Computed values

We ran DFT (PBEsol) on a substitutional vanadium impurity at the cadmium site in rock-salt CdO (1 in 16) and found that its mean density of states in a window of roughly ±0.4 eV centred on EF is 0.173 states/eV per atom, its spin polarization P close to the Fermi level is 69.15 %, its net spin magnetic moment per cell is 1.733 μ_B and its highest spin moment of any atom is 1.372 μ_B.